DFT results

Q: What does GFN1-xTB (tight binding) give for β-tin Si (I41/amd)?
A: The electronic density of states near the Fermi level (within about 0.4 eV) is 0.528 states/eV per atom.

Q: What does DFT (r2SCAN) give for a neutral La-on-Pd antisite in LaPd2Ge2 (No. 139) (supercell of 25 atoms)?
A: The electronic density of states near the Fermi level (within about 0.4 eV) is 0.430 states/eV per atom.